Simulation summary

gaseous WOF4(OMe2), name: (dimethyl ether)tetrafluorooxotungsten
functional: ωB97M-V without VV10//ωB97X-D3(BJ)
remark: not checked against measurements
mean static electronic polarizability ⟨α⟩: 11.2 Å3

gaseous SnMe(NH2)2, name: diamido(methyl)tin
functional: ωB97M-V without VV10//ωB97X-D3(BJ)
remark: not checked against measurements
mean static electronic polarizability ⟨α⟩: 12.1 Å3

gaseous CS, name: carbon monosulfide
functional: ωB97M-V without VV10//ωB97X-D3(BJ)
remark: not checked against measurements
mean static electronic polarizability ⟨α⟩: 4.26 Å3

gaseous AlH(OSiMe3), name: hydrido(trimethylsiloxo)aluminium
functional: ωB97M-V without VV10//ωB97X-D3(BJ)
remark: not checked against measurements
mean static electronic polarizability ⟨α⟩: 15.4 Å3

gaseous ReCl3, name: rhenium trichloride
functional: ωB97M-V without VV10//ωB97X-D3(BJ)
remark: not checked against measurements
mean static electronic polarizability ⟨α⟩: 12.4 Å3

gaseous In(allyl)2, name: bis(allyl)indium
functional: ωB97M-V without VV10//ωB97X-D3(BJ)
remark: not checked against measurements
mean static electronic polarizability ⟨α⟩: 20.6 Å3

gaseous IrCl3, name: iridium trichloride
functional: ωB97M-V without VV10//ωB97X-D3(BJ)
remark: not checked against measurements
mean static electronic polarizability ⟨α⟩: 12.9 Å3

gaseous Rh(CO)(NO), name: carbonyl(nitrosyl)rhodium
functional: ωB97M-V without VV10//ωB97X-D3(BJ)
remark: not checked against measurements
mean static electronic polarizability ⟨α⟩: 10.0 Å3

gaseous RhMe, name: methylrhodium
functional: ωB97M-V without VV10//ωB97X-D3(BJ)
remark: not checked against measurements; a ground state's spin is unsure
mean static electronic polarizability ⟨α⟩: 8.30 Å3

gaseous Mn(CO)4, name: tetracarbonylmanganese
functional: ωB97M-V without VV10//ωB97X-D3(BJ)
remark: not checked against measurements; a ground state's spin is unsure
mean static electronic polarizability ⟨α⟩: 15.9 Å3

gaseous SnH2, name: tin dihydride
functional: ωB97M-V without VV10//ωB97X-D3(BJ)
remark: not checked against measurements
mean static electronic polarizability ⟨α⟩: 7.22 Å3

gaseous RuH2Cl, name: chlorodihydridoruthenium
functional: ωB97M-V without VV10//ωB97X-D3(BJ)
remark: not checked against measurements; a species has a lower, rearranged form
mean static electronic polarizability ⟨α⟩: 8.03 Å3

gaseous Ti(OiPr), name: isopropoxotitanium
functional: ωB97M-V without VV10//ωB97X-D3(BJ)
remark: not checked against measurements; a ground state's spin is unsure
mean static electronic polarizability ⟨α⟩: 20.9 Å3

gaseous SiCl3(NH2), name: aminotrichlorosilane
functional: ωB97M-V without VV10//ωB97X-D3(BJ)
remark: not checked against measurements
mean static electronic polarizability ⟨α⟩: 10.8 Å3

gaseous RhCp(CO)(CNMe), name: carbonyl(cyclopentadienyl)(methyl isocyanide)rhodium
functional: ωB97M-V without VV10//ωB97X-D3(BJ)
remark: not checked against measurements
mean static electronic polarizability ⟨α⟩: 20.9 Å3

gaseous MoCl5(AsH3), name: (arsine)pentachloromolybdenum
functional: ωB97M-V without VV10//ωB97X-D3(BJ)
remark: not checked against measurements
mean static electronic polarizability ⟨α⟩: 23.5 Å3

gaseous Ir(CO)(PH3), name: carbonyl(phosphine)iridium
functional: ωB97M-V without VV10//ωB97X-D3(BJ)
remark: not checked against measurements
mean static electronic polarizability ⟨α⟩: 13.4 Å3

gaseous Si(O)H(OH), name: hydrido(hydroxo)oxosilicon
functional: ωB97M-V without VV10//ωB97X-D3(BJ)
remark: not checked against measurements
mean static electronic polarizability ⟨α⟩: 4.79 Å3

gaseous RuCpEt, name: (cyclopentadienyl)(ethyl)ruthenium
functional: ωB97M-V without VV10//ωB97X-D3(BJ)
remark: not checked against measurements
mean static electronic polarizability ⟨α⟩: 16.7 Å3

gaseous Ru(CO)3(PH3), name: tricarbonyl(phosphine)ruthenium
functional: ωB97M-V without VV10//ωB97X-D3(BJ)
remark: not checked against measurements
mean static electronic polarizability ⟨α⟩: 17.2 Å3

gaseous Fe(C6H6), name: (benzene)iron
functional: ωB97M-V without VV10//ωB97X-D3(BJ)
remark: not checked against measurements; spin-contaminated
mean static electronic polarizability ⟨α⟩: 13.4 Å3

gaseous PtBr4, name: platinum tetrabromide
functional: ωB97M-V without VV10//ωB97X-D3(BJ)
remark: not checked against measurements; a ground state's spin is unsure
mean static electronic polarizability ⟨α⟩: 40.0 Å3

gaseous Si(nBu)Cl2, name: butyldichlorosilicon
functional: ωB97M-V without VV10//ωB97X-D3(BJ)
remark: not checked against measurements
mean static electronic polarizability ⟨α⟩: 16.0 Å3

gaseous ZrEtCl3, name: trichloro(ethyl)zirconium
functional: ωB97M-V without VV10//ωB97X-D3(BJ)
remark: not checked against measurements
mean static electronic polarizability ⟨α⟩: 16.2 Å3

gaseous SiPhCl2, name: dichloro(phenyl)silicon
functional: ωB97M-V without VV10//ωB97X-D3(BJ)
remark: not checked against measurements
mean static electronic polarizability ⟨α⟩: 19.1 Å3

gaseous ScH(OMe)2, name: hydridodimethoxoscandium
functional: ωB97M-V without VV10//ωB97X-D3(BJ)
remark: not checked against measurements
mean static electronic polarizability ⟨α⟩: 11.2 Å3

gaseous Cd(OH), name: hydroxocadmium
functional: ωB97M-V without VV10//ωB97X-D3(BJ)
remark: not checked against measurements
mean static electronic polarizability ⟨α⟩: 7.49 Å3

gaseous Co(CO)(NO)(N2), name: carbonyl(dinitrogen)(nitrosyl)cobalt
functional: ωB97M-V without VV10//ωB97X-D3(BJ)
remark: not checked against measurements; spin-contaminated
mean static electronic polarizability ⟨α⟩: 11.8 Å3

gaseous Sn(OH)(acac), name: (acetylacetonato)(hydroxo)tin
functional: ωB97M-V without VV10//ωB97X-D3(BJ)
remark: not checked against measurements
mean static electronic polarizability ⟨α⟩: 16.9 Å3

gaseous Mo(NtBu)(NH2)2, name: diamido(tert-butylimido)molybdenum
functional: ωB97M-V without VV10//ωB97X-D3(BJ)
remark: not checked against measurements; a ground state's spin is unsure
mean static electronic polarizability ⟨α⟩: 19.4 Å3

gaseous FeCpCl, name: chloro(cyclopentadienyl)iron
functional: ωB97M-V without VV10//ωB97X-D3(BJ)
remark: not checked against measurements
mean static electronic polarizability ⟨α⟩: 13.5 Å3

gaseous AlMe2(NiPr2), name: (diisopropylamido)dimethylaluminium
functional: ωB97M-V without VV10//ωB97X-D3(BJ)
remark: not checked against measurements
mean static electronic polarizability ⟨α⟩: 20.0 Å3